At the r²SCAN level, Y2C3 [C2/m] shows a density of 5.05 g/cm³, a cohesive energy of 6.58 eV/atom and a states at Fermi level of 0.295 per eV per atom. Measurements on Y2C3 (Pu2C3 type, I-43d) find a density of 5.09 g/cm³ (X-ray density; prepared at 70 kbar, 1300 C, X-ray diffraction).
According to r²SCAN, Fe3Ga2 [I4/mmm, tetragonal] has a shear modulus of 40 GPa and a Young's modulus of 110 GPa.
At the r2SCAN+rVV10 level, Bi2TeSe5 [P1] shows a formation energy of -0.26 eV/atom.
According to HSE06, Li3Ni2As2Cl [I4/mmm, tetragonal] has a calculated band gap of 0.00 eV.
At the r²SCAN level, Ag2ScRuO5 [P1, triclinic] shows a density of 5.97 g/cm³, an energy above competing phases of 35 meV/atom, a cohesive energy of 4.88 eV/atom and a states at Fermi level of 0.23 per eV per atom.
At the r2SCAN+U level, In2MoO5 [P21/c] shows a largest atomic moment of 1.05 μB, a magnetisation of 0.00 T and a lead of parallel spins over the best other order of -194 meV per magnetic atom.
According to r2SCAN+rVV10, SrHg2As2 [P-3m1, trigonal] has a volume of 25.8 Å³/atom.
According to r2SCAN+rVV10, In2SiSe5 [Pnnm, orthorhombic] has a density of 4.73 g/cm³, an energy above competing phases of 22 meV/atom and a cohesive energy of 3.54 eV/atom.
According to r²SCAN, a (31-42) slab of TiMo4Mn3 [R-3m, rhombohedral] has a surface energy of 2.54 J/m2.
At the r²SCAN level, the (0001) surface of Li2VMo3N6 [P6322] shows a surface energy of 2.28 J/m2.
At the r2SCAN+rVV10 level, Ti3As4 [C2/m, monoclinic] (remark: the magnetic order is undecided) shows a net magnetic moment of 0.00 μB/atom.
At the r2SCAN+rVV10 level, Mg2(SO4)S [P-1, triclinic] shows a net magnetic moment of 0.00 μB/atom.
According to r2SCAN+rVV10, Sb2S [R-3m, rhombohedral] has a formation energy of 0.33 eV/atom.
According to r2SCAN+rVV10, copper iron diselenide (CuFeSe2) [P1, triclinic] has a bulk modulus of 73 GPa.
At the r²SCAN level, a (210) slab of FePdP [Pnma, orthorhombic] shows a surface energy of 1.25 J/m2.
At the HSE06 level, RbBi3S5 [Pnma, orthorhombic] shows a calculated least direct gap of 2.03 eV and a calculated band gap with spin-orbit coupling of 1.59 eV.